DFT results

Within DFT (r2SCAN), Sc6AuIn3 (P21/m) is found to have a Sc 3d electron count per atom (filled states) of 1.9, a centre of gravity of the occupied Sc 3d states with respect to the Fermi energy of -1.47 eV, an Au 5d electron count per atom (filled states) of 9.5, a centre of gravity of the occupied Au 5d states with respect to the Fermi energy of -5.24 eV, an In 5s electron count per atom (filled states) of 1.2 and a centre of gravity of the occupied In 5s states with respect to the Fermi energy of -5.94 eV.
EuInI$_3$ (europium indium iodide) (No. 63) was studied in r2SCAN+rVV10, where its I 5p electron count per atom (filled states) equals 5.3 and its band center ε_5p − E$_{VBM}$ of occupied I states equals -3.72 eV.
Within r2SCAN+rVV10, NbNiTeSe (Pmna) is found to have a Te 5p electron count per atom (filled states) of 4.1, a centre of gravity of the occupied Te 5p states with respect to the Fermi energy of -3.74 eV, a Se 4p electron count per atom (filled states) of 4.5 and a centre of gravity of the occupied Se 4p states with respect to the Fermi energy of -3.74 eV.
Within r2SCAN+rVV10, BaO (barium oxide) (No. 176) is found to have a Ba 5p electron count per atom (filled states) of 6.0, a band center ε_5p − E$_{VBM}$ of occupied Ba states of -10.97 eV, an O 2p electron count per atom (filled states) of 5.4 and a band center ε_2p − E$_{VBM}$ of occupied O states of -1.00 eV.